First-principles data

r²SCAN+rVV10 predicts that the reaction O-H* + GeH4 → O-GeH3* + H2 on amorphous SiO2 with 4.1 OH per 100 Å² of surface (supercell area of 1.45 nm²) (remark: one patch of a glass that a learned potential made; the slab has a lower form) has a Bader charge of the reacting O atom at the transition state of -1.58 e and a Bader charge of the reacting Ge atom at the transition state of 1.58 e.